First-principles data

Compound & System & Method & Mean length of its Mo-Mo bonds to the surface (before the kick) [Å] & Length of its Mo-H bond to the surface (before the kick) [Å] & Bader charge of the kicked Mo (before the kick) [e] & Mean Bader charge of the H bonded to it (before the kick) [e] & Mean Bader charge of the Mo bonded to it (before the kick) [e] \\
\hline
(110) surface of molybdenum, initially bare, with 1.2 hydrogen atoms added per square nanometer & recoil ejection of Mo from the surface, outward normal recoil of Mo (10 Mo-Mo, 1 Mo-H surface bonds, depth 1.11 Å below the top atom), cell area 0.84 nm², 0 K & r²SCAN & 2.87 & 2.04 & 0.07 & -0.44 & 0.02 \\